First-principles data

gaseous MoS, name: molybdenum monosulfide by ωB97M-V//ωB97X-D3(BJ) -> S-centred 3p character of the orbital holding the additional electron in the structurally relaxed anion 50 %, Mo-centred 4d character of the orbital holding the additional electron in the structurally relaxed anion 36 %, excess-electron MO fraction outside the free atoms' occupied AO shells (optimized anion) 14 %, r_rms (added-electron orbital, anion at its optimized geometry) 2.1 Å